Relaxed structures from a DFT study of acetylacetone (enol) adsorbed on bare Ru(10-10)

They can include metastable forms and reference structures, such as a clean host or a free molecule. Learned potentials proposed many of the starting structures, and made any amorphous part.

A slab (C5H8O2Ru64), relaxed in r2SCAN+rVV10 with the first 32 atoms held:
79
Lattice="10.788 0 0 -5.394 8.5036 0 0 0 29" pbc="T T F"
Ru 0 1.063 5
Ru 2.697 1.063 5
Ru 5.394 1.063 5
Ru 8.091 1.063 5
Ru -2.697 5.315 5
Ru 0 5.315 5
Ru 2.697 5.315 5
Ru 5.394 5.315 5
Ru -1.349 3.189 5.779
Ru 1.349 3.189 5.779
Ru 4.045 3.189 5.779
Ru 6.743 3.189 5.779
Ru -4.045 7.441 5.779
Ru -1.349 7.441 5.779
Ru 1.349 7.441 5.779
Ru 4.045 7.441 5.779
Ru 1.349 1.063 7.336
Ru 4.045 1.063 7.336
Ru 6.743 1.063 7.336
Ru 9.44 1.063 7.336
Ru -1.349 5.315 7.336
Ru 1.349 5.315 7.336
Ru 4.045 5.315 7.336
Ru 6.743 5.315 7.336
Ru 0 3.189 8.114
Ru 2.697 3.189 8.114
Ru 5.394 3.189 8.114
Ru 8.091 3.189 8.114
Ru -2.697 7.441 8.114
Ru 0 7.441 8.114
Ru 2.697 7.441 8.114
Ru 5.394 7.441 8.114
Ru 0.009 1.059 9.699
Ru 2.704 1.07 9.711
Ru 5.396 1.059 9.702
Ru 8.093 1.065 9.703
Ru -2.707 5.316 9.709
Ru 0.009 5.31 9.7
Ru 2.7 5.32 9.703
Ru 5.398 5.319 9.698
Ru -1.347 3.185 10.478
Ru 1.351 3.176 10.483
Ru 4.047 3.181 10.476
Ru 6.742 3.176 10.468
Ru -4.039 7.444 10.452
Ru -1.346 7.438 10.475
Ru 1.347 7.447 10.471
Ru 4.053 7.456 10.458
Ru 4.007 5.329 11.916
Ru 6.75 1.034 11.999
Ru 9.462 1.047 12.011
Ru 1.33 1.055 12.026
Ru 4.059 1.069 12.016
Ru -1.347 5.318 12.021
Ru 1.321 5.316 11.987
Ru 6.807 5.313 11.988
Ru -0.027 3.17 12.691
Ru 8.134 3.177 12.673
Ru -0.043 7.445 12.688
Ru -2.676 7.482 12.69
Ru 2.696 3.221 12.753
Ru 5.369 3.251 12.774
Ru 5.383 7.299 12.816
Ru 2.702 7.486 12.765
C 4.773 4.465 14.432
H 5.783 2.47 14.49
O 3.357 4.281 14.616
H 2.963 5.214 14.648
C 5.239 5.88 14.592
O 3.02 6.799 14.653
C 4.362 6.994 14.796
H 6.22 5.955 15.051
C 5.519 3.384 15.155
H 9.621 0.541 15.395
H 6.472 3.721 15.558
C 4.743 8.133 15.701
H -4.97 8.319 15.68
H 4.894 2.918 15.918
H 4.443 7.889 16.727

A slab (C5H8O2Ru64), relaxed in r2SCAN+rVV10 with the first 32 atoms held:
79
Lattice="10.788 0 0 -5.394 8.5036 0 0 0 29" pbc="T T F"
Ru 0 1.063 5
Ru 2.697 1.063 5
Ru 5.394 1.063 5
Ru 8.091 1.063 5
Ru -2.697 5.315 5
Ru 0 5.315 5
Ru 2.697 5.315 5
Ru 5.394 5.315 5
Ru -1.349 3.189 5.779
Ru 1.349 3.189 5.779
Ru 4.045 3.189 5.779
Ru 6.743 3.189 5.779
Ru -4.045 7.441 5.779
Ru -1.349 7.441 5.779
Ru 1.349 7.441 5.779
Ru 4.045 7.441 5.779
Ru 1.349 1.063 7.336
Ru 4.045 1.063 7.336
Ru 6.743 1.063 7.336
Ru 9.44 1.063 7.336
Ru -1.349 5.315 7.336
Ru 1.349 5.315 7.336
Ru 4.045 5.315 7.336
Ru 6.743 5.315 7.336
Ru 0 3.189 8.114
Ru 2.697 3.189 8.114
Ru 5.394 3.189 8.114
Ru 8.091 3.189 8.114
Ru -2.697 7.441 8.114
Ru 0 7.441 8.114
Ru 2.697 7.441 8.114
Ru 5.394 7.441 8.114
Ru 0.001 1.06 9.704
Ru 2.695 1.059 9.704
Ru 5.383 1.072 9.701
Ru 8.102 1.062 9.709
Ru -2.699 5.314 9.706
Ru -0.002 5.319 9.7
Ru 2.693 5.312 9.707
Ru 5.388 5.322 9.702
Ru 4.04 7.436 10.449
Ru -1.35 3.2 10.466
Ru 1.349 3.201 10.475
Ru 4.04 3.207 10.48
Ru 6.741 3.191 10.477
Ru -4.051 7.43 10.465
Ru -1.345 7.437 10.471
Ru 1.349 7.442 10.473
Ru 1.391 1.058 11.927
Ru 4.078 1.071 11.986
Ru 6.741 1.054 12.021
Ru 9.376 1.061 11.988
Ru -1.361 5.335 12
Ru 1.342 5.309 12.011
Ru 4.072 5.319 12.026
Ru 6.72 5.315 12.018
Ru 5.423 3.201 12.694
Ru 8.046 3.193 12.674
Ru -2.683 7.414 12.719
Ru 0.039 7.427 12.681
Ru 2.68 7.398 12.687
Ru 0.004 3.15 12.752
Ru 2.673 3.176 12.77
Ru 5.425 7.596 12.829
C 0.664 1.93 14.416
O 2.041 2.039 14.431
H -0.34 3.942 14.451
C 0.115 0.54 14.569
H 2.461 0.573 14.676
O -3.066 8.066 14.746
C -4.474 7.881 14.792
H 9.909 0.513 15.005
C -0.043 3.044 15.133
H 6.46 5.866 15.481
H -0.975 2.737 15.601
H 4.865 6.594 15.695
C 5.936 6.787 15.742
H 0.63 3.537 15.835
H 6.208 7.07 16.767

A slab (C5H8O2Ru64), relaxed in rev-vdW-DF2 with the first 32 atoms held:
79
Lattice="10.8452 0 0 -5.4226 8.5487 0 0 0 29.1537" pbc="T T F"
Ru 0 1.069 5.027
Ru 2.711 1.069 5.027
Ru 5.423 1.069 5.027
Ru 8.134 1.069 5.027
Ru -2.711 5.343 5.027
Ru 0 5.343 5.027
Ru 2.711 5.343 5.027
Ru 5.423 5.343 5.027
Ru -1.356 3.206 5.81
Ru 1.356 3.206 5.81
Ru 4.066 3.206 5.81
Ru 6.779 3.206 5.81
Ru -4.066 7.48 5.81
Ru -1.356 7.48 5.81
Ru 1.356 7.48 5.81
Ru 4.066 7.48 5.81
Ru 1.356 1.069 7.375
Ru 4.066 1.069 7.375
Ru 6.779 1.069 7.375
Ru 9.49 1.069 7.375
Ru -1.356 5.343 7.375
Ru 1.356 5.343 7.375
Ru 4.066 5.343 7.375
Ru 6.779 5.343 7.375
Ru 0 3.206 8.157
Ru 2.711 3.206 8.157
Ru 5.423 3.206 8.157
Ru 8.134 3.206 8.157
Ru -2.711 7.48 8.157
Ru 0 7.48 8.157
Ru 2.711 7.48 8.157
Ru 5.423 7.48 8.157
Ru 0.009 1.066 9.747
Ru 5.424 1.064 9.75
Ru 0.009 5.339 9.747
Ru 2.714 5.348 9.748
Ru 5.426 5.347 9.745
Ru 2.717 1.074 9.758
Ru 8.135 1.071 9.75
Ru -2.721 5.344 9.755
Ru -1.354 3.202 10.527
Ru 1.36 3.193 10.535
Ru 4.069 3.198 10.53
Ru 6.777 3.193 10.52
Ru -4.062 7.483 10.506
Ru -1.354 7.478 10.525
Ru 1.356 7.486 10.523
Ru 4.073 7.496 10.511
Ru 1.328 5.344 12.047
Ru 6.842 5.34 12.047
Ru 4.029 5.357 11.973
Ru 6.785 1.042 12.059
Ru 1.338 1.06 12.086
Ru 4.079 1.075 12.075
Ru 9.511 1.053 12.071
Ru -1.354 5.346 12.079
Ru 8.178 3.195 12.739
Ru -0.026 3.188 12.756
Ru 2.71 3.24 12.817
Ru 5.397 3.267 12.836
Ru -2.69 7.518 12.756
Ru -0.043 7.484 12.753
Ru 2.716 7.521 12.827
Ru 5.41 7.338 12.879
C 4.796 4.488 14.503
H 5.807 2.48 14.565
O 3.374 4.309 14.686
H 2.98 5.259 14.713
C 5.271 5.905 14.656
O 3.043 6.831 14.721
C 4.397 7.028 14.866
H 6.26 5.976 15.119
C 5.541 3.402 15.231
H 9.681 0.535 15.491
H 6.5 3.74 15.641
C 4.772 8.159 15.792
H -4.99 8.342 15.786
H 4.909 2.937 16.001
H 4.457 7.902 16.82

A slab (C5H8O2Ru64), relaxed in vdW-DF2 with the first 32 atoms held:
79
Lattice="11.1785 0 0 -5.5893 8.8114 0 0 0 30.0498" pbc="T T F"
Ru 0 1.101 5.181
Ru 2.795 1.101 5.181
Ru 5.589 1.101 5.181
Ru 8.384 1.101 5.181
Ru -2.795 5.507 5.181
Ru 0 5.507 5.181
Ru 2.795 5.507 5.181
Ru 5.589 5.507 5.181
Ru -1.398 3.304 5.988
Ru 1.398 3.304 5.988
Ru 4.191 3.304 5.988
Ru 6.987 3.304 5.988
Ru -4.191 7.71 5.988
Ru -1.398 7.71 5.988
Ru 1.398 7.71 5.988
Ru 4.191 7.71 5.988
Ru 1.398 1.101 7.602
Ru 4.191 1.101 7.602
Ru 6.987 1.101 7.602
Ru 9.782 1.101 7.602
Ru -1.398 5.507 7.602
Ru 1.398 5.507 7.602
Ru 4.191 5.507 7.602
Ru 6.987 5.507 7.602
Ru 0 3.304 8.408
Ru 2.795 3.304 8.408
Ru 5.589 3.304 8.408
Ru 8.384 3.304 8.408
Ru -2.795 7.71 8.408
Ru 0 7.71 8.408
Ru 2.795 7.71 8.408
Ru 5.589 7.71 8.408
Ru 0.009 1.101 10.05
Ru 5.594 1.095 10.049
Ru 2.793 5.51 10.046
Ru 5.595 5.509 10.046
Ru 2.796 1.103 10.056
Ru 8.388 1.101 10.052
Ru -2.801 5.508 10.054
Ru 0.012 5.506 10.053
Ru -1.393 3.3 10.849
Ru 4.195 3.293 10.833
Ru 6.993 3.291 10.825
Ru -4.187 7.715 10.839
Ru 4.195 7.726 10.831
Ru 1.399 3.294 10.861
Ru -1.393 7.715 10.852
Ru 1.401 7.724 10.857
Ru 4.15 5.518 12.334
Ru 1.366 5.511 12.426
Ru 7.05 5.492 12.425
Ru 1.384 1.099 12.463
Ru 4.218 1.136 12.459
Ru 6.981 1.1 12.452
Ru 9.806 1.073 12.453
Ru -1.4 5.509 12.461
Ru 8.415 3.282 13.141
Ru -2.766 7.749 13.143
Ru -0.045 7.716 13.146
Ru -0.039 3.284 13.151
Ru 2.801 3.327 13.214
Ru 5.546 3.389 13.234
Ru 5.598 7.548 13.248
Ru 2.81 7.744 13.238
C 4.97 4.507 15.092
O 3.483 4.311 15.179
H 3.069 5.216 15.233
O 3.188 6.98 15.185
C 5.369 5.949 15.269
C 4.523 7.068 15.442
H 6.376 6.058 15.655
H 10.103 0.371 15.922
H 5.314 2.562 16.033
C 5.584 3.61 16.186
H 6.673 3.692 16.183
C 4.946 8.255 16.299
H -5.148 8.36 16.347
H 5.209 3.915 17.17
H 4.566 8.093 17.314
